r²SCAN gives La6RuIr [R-3] a hyperbolic window width of 0.00 eV and an average interband dielectric loss factor ε″ over the 800–2500 nm band of 37.
r2SCAN+rVV10 gives Bi4 Mg1 Sr2 Zn1 [I-4m2] a hyperbolic window width of 1.19 eV and an average interband dielectric loss factor ε″ over the 800–2500 nm band of 5.2.
r²SCAN predicts that Ag1 Sc3 Zn8 [R3m] has a hyperbolic window width of 0.00 eV and an average interband dielectric loss factor ε″ over the 800–2500 nm band of 51.
r²SCAN predicts that BaCa4Zn5 [P4/mmm] has a hyperbolic window width of 0.00 eV and an average interband dielectric loss factor ε″ over the 800–2500 nm band of 27.
r²SCAN gives Pd12 Sc1 Zr3 [P4/mmm] a hyperbolic window width of 0.00 eV and an average interband dielectric loss factor ε″ over the 800–2500 nm band of 6.7.
r²SCAN predicts that Ag3 Mg1 Zn3 [P6_3/m] has a hyperbolic window width of 0.00 eV and an average interband dielectric loss factor ε″ over the 800–2500 nm band of 45.
r²SCAN gives Sr3Zn3In [Cmcm] a hyperbolic window width of 0.00 eV and an average interband dielectric loss factor ε″ over the 800–2500 nm band of 42.
r²SCAN predicts that Sc2Pd3Ga [P-3m1] has a hyperbolic window width of 0.00 eV and an average interband dielectric loss factor ε″ over the 800–2500 nm band of 37.